Computed values

According to r2SCAN with HSE06 band edges, a La substitutional on Ba in monoclinic BaGa2Ge2O8 (P21/c, no. 14) (in the growth that favours it most) (remark: further charges may be stable) has a formation energy with the Fermi level at midgap of -0.15 eV.
According to r2SCAN with HSE06 band edges, Bi on the Zn site in triclinic BiZn2VO6 (P-1, no. 2) (site 2i at 0.28 0.91 0.59, in the growth that favours it most) (remark: further charges may be stable) has a formation energy with the Fermi level at midgap of 0.16 eV.
According to r2SCAN with HSE06 band edges, Al on Zn's site in Ca3Zn3Te2O12 (Ia-3d) (in the growth that favours it most) (remark: further charges may be stable) has a formation energy with the Fermi level at midgap of -0.60 eV.
According to r2SCAN with HSE06 band edges, an Al substitutional on Si in akimotoite (magnesium metasilicate) (in the growth that favours it most) (remark: further charges may be stable) has a formation energy with the Fermi level at midgap of -0.86 eV.
At the r2SCAN with HSE06 band edges level, a Ca self-interstitial in monoclinic calcium pyrotantalate (C2/m, no. 12) (in the growth that favours it most) (remark: further charges may be stable) shows a formation energy with the Fermi level at midgap of -0.36 eV.
According to r2SCAN with HSE06 band edges, Hf on the Zr site in hafnium zirconate (P21, no. 4) (in the growth that favours it most) (remark: further charges may be stable) has a formation energy with the Fermi level at midgap of 0.01 eV.
According to r2SCAN with HSE06 band edges, an Al substitutional on Zr in rhombohedral Ba6SrZr(BO3)6 (R-3, no. 148) (in the growth that favours it most) (remark: further charges may be stable) has a formation energy with the Fermi level at midgap of -0.94 eV.
According to r2SCAN with HSE06 band edges, a Pd substitutional on Hf in ferroelectric orthorhombic hafnium dioxide (in the growth that favours it most) has a formation energy with the Fermi level at midgap of 1.01 eV.